DFT results

| Crystal | System | Theory | Remark | Shortest Se-Cu distance from the solute [Å] | Shortest Se-Ta distance from the solute [Å] | q_Bader of the Se solute [e] | Site volume of the Se solute from Voronoi tessellation [Å3] |
|---|---|---|---|---|---|---|---|
| Se at the coincidence-site-lattice interface Cu(111)/bcc Ta(110) | most stable solute site, one solute atom every 0.78 nm², 14:10 match of surface cells, rotated 10.2°, Ta strained 3.1% and -2.7% in-plane | r2SCAN | an idealized interface, with no sites tried inside the Ta | 2.40 | 2.52 | -0.83 | 14.4 |